First-principles data

Calculations on a Ge(Al) center (12-fold site) in Sr-Al compound Sr3Al11 (space group C2/m, No. 12) (1 in 22) with HSE06 (remark: doubtful: the cells may differ in a second way, such as a distortion that only some of them made, so their differences needn't come from the stated change) yield a near-Fermi-level density of states (DOS, window half-width ≈ 0.4 eV) of 0.243 states/eV per atom.
With PBEsol, we obtain for a Bi(Sn) center (12-fold site) in Pt-Sn compound Pt5Sn2 (space group P4/mmm, No. 123) (12.5% Bi) a near-Fermi-level density of states (DOS, window half-width ≈ 0.4 eV) of 0.311 states/eV per atom.